* CdO (Fm-3m, No. 225), (1 1 0) surface, 20.3 Å film: SevenNet-l3i5 (machine-learned potential) surface energy 1.14 J/m² [experiment: CdO (Fm-3m): mean surface energy = 0.5 J/m² (rough surface enthalpy from heat of dissolution of powder, heat of solution calorimetry)]
* Cd5S2Se2Te (Imm2, No. 44), (1 0 0) surface, 8.6 Å film: DFT-r2SCAN (remark: doubtful: it includes the strain energy of another functional's geometry) surface energy 0.34 J/m²
* SnSi3C4 (P3m1), (11-20) surface, 6.4 Å film: PET-OMAD-S (machine-learned potential) surface energy 2.11 J/m²
* PdNi2 (C2/c), (001) surface, 4.2 Å film: DFT-PBEsol surface energy 1.92 J/m²
* zircon-type HfSiO4, (1 1 0) surface, 7.0 Å film: PET-MAD-S 1.6 (machine-learned potential) surface energy 1.53 J/m²
* Pt2GeSi (Pmn21), (100) surface, 5.4 Å film: DFT (LDA) (remark: doubtful: it includes the strain energy of another functional's geometry) surface energy 1.59 J/m²
* HfZrN2 (P4/mmm, No. 123), (1 1 0) surface, 9.0 Å film: MACE-MPA-0 (machine-learned potential) surface energy 1.38 J/m²
* MgZnO2 (P3m1, No. 156), (11-20) surface, 9.9 Å film: TPSS (remark: doubtful: it includes the strain energy of another functional's geometry) surface energy 1.13 J/m²
* WMn2B4 (Immm, No. 71), (0 1 0) surface, 4.6 Å film: DFT-PBE surface energy 3.25 J/m²
* TlBiCl4 (Cmmm), (010) surface, 20.2 Å film: PET-MAD-S 1.6 (machine-learned potential) surface energy 0.04 J/m²
* YScInN3 (Imm2, No. 44), (0 1 0) surface, 9.5 Å film: DFT-PBE surface energy 0.87 J/m²
* CaYAsS (P4/mmm), (110) surface, 5.7 Å film: DFT-PBEsol surface energy 0.64 J/m²